DFT results

HSE06 run on a-InGaZnO (atomic ratio In:Ga:Zn:O = 14.3:14.3:14.3:57.1), Se_In, average over sites (remark: this method failed its lab check; a learned potential made the glass) finished: effective correlation energy U for charge state +1 = 2.88 eV